Computed values

## KCr5S8 (010) surface [#12], KCr5S8-terminated, with KCr5S8 beneath, from the bulk band edges
HSE results
ionisation energy: 5.84 eV

## GaAl3Sb4 (210) surface [#215], terminated by half a layer of GaAl, with 2 Sb beneath, from the bulk band edges
HSE results
ionisation energy: 4.99 eV

## Ba2YFe3O8 [P4/mmm], (101) surface, ending in half a plane of O over O and BaFe, from the bulk band edges
HSE results
ionisation energy: 4.51 eV

## C8H18Cu3N12O6S2 (10-1) surface [#2], N-terminated, with CuHO beneath, from the bulk band edges
r²SCAN+rVV10 results
ionisation energy: 6.05 eV

## MgHgZn2Se4 [I-42m], (001) surface, ending in half a plane of Zn over 2 Se, from the bulk band edges
r²SCAN+rVV10 results
ionisation energy: 5.80 eV

## LaY15O24 (001) surface [#5], YO3-terminated, with 2 Y beneath, from the bulk band edges
r²SCAN results
ionisation energy: 5.23 eV

## Zr2N2S [P63/mmc], (10-12) surface, ending in Zr over N, from the bulk band edges
r²SCAN results
ionisation energy: 3.47 eV

## In3SbS6 (001) surface [#11], S-terminated, with In, S and In beneath, from the bulk band edges
HSE results
ionisation energy: 6.79 eV

## CaCu2S2 [P-3m1], (0001) surface, ending in Cu over S, from the bulk band edges
HSE results
ionisation energy: 5.24 eV

## defect chalcopyrite MnGa2Se4 (100) surface, terminated by half a layer of Se, with MnGa2 beneath, from the bulk band edges
r²SCAN results
ionisation energy: 6.56 eV

## Y4TiO4Se4 (20-1) surface [#12], Se-terminated, with Y beneath, from the bulk band edges
r²SCAN results
ionisation energy: 5.86 eV

## K3YV2O8 [P-3m1], (0001) surface, ending in half a plane of K over O, from the bulk band edges
HSE results
ionisation energy: 7.12 eV

## orpiment (As2S3), (010) slab, S-terminated, with S and As beneath, from the bulk band edges
HSE results
ionisation energy: 6.33 eV

## BiPO4 (010) surface [#11], O-terminated, with BiPO2 beneath, from the bulk band edges
HSE results
ionisation energy: 8.36 eV

## Bi3GaS6 (010) surface [#36], terminated by 2 S, with S beneath, from the bulk band edges
HSE results
ionisation energy: 6.82 eV

## Mg2SnGeP4 (001) surface [#82], terminated by half a layer of P, with MgGe beneath, from the bulk band edges
r²SCAN results
ionisation energy: 5.72 eV

## Co2Sn3Te3 [R-3], (01-12) surface, ending in half a plane of Sn over 2 Te, from the bulk band edges
r²SCAN results
ionisation energy: 4.86 eV

## alpha-FeSO4 (110) surface [#63], O-terminated, with S and 2 O beneath, from the bulk band edges
r²SCAN+U results
ionisation energy: 8.41 eV

## CaAl2Ge2O8 (10-11) surface [#147], O-terminated, with Al beneath, from the bulk band edges
r²SCAN results
ionisation energy: 8.10 eV

## C (100) surface [#227], C-terminated, with C beneath, from the bulk band edges
r²SCAN results
ionisation energy: 6.03 eV
experimental value: ionisation energy = 5.33 eV (diamond, single crystal, (100) face, 2x1 reconstruction)

## δ-Gd2Si2O7 (210) surface [#62], O-terminated, with O beneath, from the bulk band edges
r²SCAN results
ionisation energy: 7.88 eV

## Nd3Au3Bi4 [I-43d], (110) surface, ending in half a plane of Bi over NdAu, from the bulk band edges
r²SCAN+rVV10 results
remark: 4f levels left out
ionisation energy: 4.59 eV

## scheelite-type ScVO4 (101) surface [#88], O-terminated, with O, V and O beneath, from the bulk band edges
r²SCAN results
ionisation energy: 9.46 eV

## Ge5Te4S (010) surface [#44], Te-terminated, with Ge beneath, from the bulk band edges
HSE results
ionisation energy: 4.49 eV